Simulation summary

Q: What does r2SCAN+rVV10 give for Si(OEt)4 adsorbed on amorphous SiO2 with 4.1 Si-CH3 per nm² (coverage 0.69 per nm², intact) (remark: not checked against measurements; one small patch, and a learned potential made the glass)?
A: The electronic adsorption energy ΔE_ads, exothermic negative is -0.78 eV.

Q: What does RPBE give for HCHO on a (2×2)-O overlayer at hcp hollows on Ru(0001), θ_O = 1/4 ML (molecular adsorption, coverage 0.99 nm⁻²) (remark: not checked against measurements)?
A: The electronic adsorption energy ΔE_ads, exothermic negative is -0.35 eV.

Task: estimate the r2SCAN+rVV10 result for benzene adsorbed on bare Mo(110) (molecular adsorption, coverage 0.89 nm⁻²) (remark: this method missed its lab check).
Answer: electronic adsorption energy ΔE_ads, exothermic negative -2.80 eV

Task: estimate the r2SCAN+rVV10 result for hydroxylated α-Al2O3(0001) (15.3 bridging OH per nm²) with adsorbed BF3 (molecular adsorption, coverage 0.73 nm⁻²) (remark: not checked against measurements).
Answer: electronic adsorption energy ΔE_ads, exothermic negative -1.59 eV

Task: estimate the RPBE-D3//r2SCAN+rVV10 result for adsorbed Mo(C6H6)2 on the Si0.5Ge0.5(100)-2×1 surface with singly H-terminated dimers (one H per dimer atom) (molecular adsorption, coverage 0.82 nm⁻²) (remark: not checked against measurements; the gap nearly closes, so it's sensitive to the cell and method; one random arrangement of the alloy).
Answer: electronic adsorption energy ΔE_ads, exothermic negative -0.57 eV

Q: What does RPBE//rev-vdW-DF2 give for a cyclo[CH2CH2CH2CH2CH2CH2] adsorbate on C54-structured TiSi2(111) with Si termination (remark: the same calculation in rev-vdW-DF2 missed its lab check)?
A: The adsorbate binding energy (negative = attractive) is 0.26 eV and the formation energy relative to CH4(g) and H2(g) is 4.97 eV.

Q: What does RPA@PBEsol//r2SCAN+rVV10 give for methanol on the bare TiN(100) surface (molecular adsorption, coverage 0.86 nm⁻²) (remark: not checked against measurements)?
A: The electronic adsorption energy ΔE_ads, exothermic negative is -0.69 eV.

Task: estimate the HSE06-D3//r2SCAN+rVV10 result for AlMe2Cl adsorbed on bare bixbyite Y2O3(111) (molecular adsorption, coverage 0.52 nm⁻²) (remark: not checked against measurements; partly dissociated, with a bond stretched by over 18%; counts from the monomer, though the vapour can be largely dimers).
Answer: electronic adsorption energy ΔE_ads, exothermic negative -3.78 eV

Q: What does RPBE-D3//r2SCAN+rVV10 give for benzaldehyde adsorbed on Si(100)-(2×1), with one OH and one H on each dimer, and every OH on the same side of the row (coverage 0.85 per nm², intact) (remark: not checked against measurements; at best metastable, as a reacted form is lower in r2SCAN+rVV10)?
A: The electronic adsorption energy ΔE_ads, exothermic negative is -0.79 eV.

Task: estimate the rev-vdW-DF2 result for SiI3OC(CH3)(CHC(CH3)(O)) adsorbate on the Co/Si-terminated (100) surface of CoSi (remark: this method missed its lab check; a lower, chelated state may have been missed).
Answer: adsorbate binding energy (negative = attractive) -2.78 eV and ΔEf (references: CH4(g), H2O(g), SiH4(g), HI(g), H2(g)) 0.13 eV

Task: estimate the r2SCAN+rVV10 result for RuCpEt(CO)2 adsorbed on hydroxylated monoclinic HfO2(-111), with 2.3 terminal OH and 2.3 bridging OH per nm² (molecular adsorption, coverage 0.76 nm⁻²) (remark: not checked against measurements).
Answer: electronic adsorption energy ΔE_ads, exothermic negative -1.25 eV

Task: estimate the ωB97M-V//r2SCAN+rVV10 result for dicobalt hexacarbonyl tert-butylacetylene adsorbed on hydroxylated monoclinic ZrO2(-111), with 4.5 bridging OH per nm² (molecular adsorption, coverage 0.75 nm⁻²) (remark: not checked against measurements; at best metastable, as a reacted form is lower in r2SCAN+rVV10).
Answer: electronic adsorption energy ΔE_ads, exothermic negative -1.28 eV

Task: estimate the vdW-DF2 result for BCl3 on clean Ni(111) (molecular adsorption, coverage 1.20 nm⁻²) (remark: the same calculation in r2SCAN+rVV10 missed its lab check; at best metastable, as a reacted form is lower in r2SCAN+rVV10).
Answer: electronic adsorption energy ΔE_ads, exothermic negative -0.25 eV

Task: estimate the rev-vdW-DF2//r2SCAN+rVV10 result for SiF4 on F- and NH-terminated β-Si3N4(0001) (6.0 and 6.0 per nm², respectively) (molecular adsorption, coverage 0.67 nm⁻²) (remark: not checked against measurements).
Answer: electronic adsorption energy ΔE_ads, exothermic negative -0.25 eV

Q: What does ωB97M-V//r2SCAN+rVV10 give for trisilylamine adsorbed on bare InP(110) (molecular adsorption, coverage 0.68 nm⁻²) (remark: the same calculation in r2SCAN+rVV10 missed its lab check)?
A: The electronic adsorption energy ΔE_ads, exothermic negative is -0.87 eV.

Task: estimate the HSE06-D3//r2SCAN+rVV10 result for atomic H adsorbed on Ge(111), with one Cl on each top Ge atom (coverage 0.80 per nm²) (remark: not checked against measurements; distant slab atoms move, so it may depend on the cell's size; at best metastable, as a reacted form is lower in r2SCAN+rVV10).
Answer: electronic adsorption energy ΔE_ads, exothermic negative -0.47 eV and adsorption energy referenced to half a gas-phase H2 molecule 1.79 eV

Q: What does r2SCAN+rVV10 give for ZnEt2 adsorbed on fluorinated β-Ga2O3(010), with 2.9 terminal F and 8.7 bridging F per nm² (molecular adsorption, coverage 0.73 nm⁻²) (remark: not checked against measurements; the surface is metastable, as it has a lower form; at best metastable, as a reacted form is lower in r2SCAN+rVV10; a bond of the surface opens)?
A: The electronic adsorption energy ΔE_ads, exothermic negative is -1.61 eV.

Q: What does rev-vdW-DF2 give for MeOH adsorbed on bare Ir(111) (coverage 0.98 per nm², intact) (remark: the same calculation in r2SCAN+rVV10 missed its lab check)?
A: The electronic adsorption energy ΔE_ads, exothermic negative is -0.68 eV.

Task: estimate the HSE06-D3//r2SCAN+rVV10 result for Si(OEt)4 adsorbed on bare rutile TiO2(110) (coverage 0.87 per nm², intact) (remark: not checked against measurements; depends on the slab's thickness; at best metastable, as a reacted form is lower in r2SCAN+rVV10).
Answer: electronic adsorption energy ΔE_ads, exothermic negative -2.35 eV

Task: estimate the RPBE//rev-vdW-DF2 result for Al[CH3CH(CH2)CH3]3 adsorbate on IrAl(110) with mixed Al/Ir termination (remark: the same calculation in rev-vdW-DF2 missed its lab check).
Answer: adsorbate binding energy (negative = attractive) 0.44 eV and formation energy E_f with respect to solid aluminum and gaseous CH4 and H2 10.09 eV